DFT results

* gas-phase abstraction reaction of NbCl$_5$ with GeH$_3$ to give NbCl$_4$ and GeH$_3$Cl: ωB97X-D3(BJ) first product's Hirshfeld charge on niobium 0.67 e, Ge-Cl distance (new bond, second product) 2.15 Å, Mayer bond order between the newly bonded Ge and Cl atoms in the second product 1.01, Hirshfeld (stockholder) charge on the second product's Ge atom 0.33 e
* gas-phase abstraction reaction of Nb(CH$_3$)$_3$Cl$_2$ with NH$_2$ to give Nb(CH$_2$)(CH$_3$)$_2$Cl$_2$ and NH$_3$: ωB97X-D3(BJ) (remark: a species has a lower, rearranged form) first product's Hirshfeld charge on niobium 0.76 e